Ca2Ir2GaSi (P4mm); DFT-r2SCAN; lattice constant a 4.199 Å; length of lattice vector c 6.931 Å; density 7.643 g/cm3; average nearest-neighbor distance ⟨dNN⟩ 2.639 Å